First-principles data

| crystal | symmetry | theory | remark | energy of mixing from In2PAs and Al2PAs in the P-4m2 structure [meV/atom] |
|---|---|---|---|---|
| Al3InP2As2 | Fmm2 | r2SCAN | doubtful: it includes the strain energy of another functional's geometry | 3.836 |